{"formula": "bare β-Mo2N(001)", "case": "reaction MoO2Cl2 → MoO2Cl* + Cl*, 1.44 nm² of surface per supercell", "xc": "r2SCAN+rVV10", "remark": "its electronic state is in doubt; r2SCAN+rVV10's magnetism here may be an artefact; the slab has a lower form", "Mo–Cl separation at the saddle point for the bond that breaks [Å]": 3.31, "TS imaginary frequency (lower bound) [cm⁻¹]": 89, "ZPE(TS) − ZPE(separated reactants) [eV]": 0.02}
{"formula": "β-Mo2N-type W2N(001), tetragonal, bare", "case": "reaction MoCl5 → MoCl3* + Cl* + Cl* (in which further bonds part too), 1.46 nm² of surface per supercell", "xc": "r2SCAN+rVV10", "remark": "the slab has a lower form", "Mo–Cl separation at the saddle point for the bond that breaks [Å]": 3.08, "TS imaginary frequency (lower bound) [cm⁻¹]": 105, "ZPE(TS) − ZPE(separated reactants) [eV]": 0.03}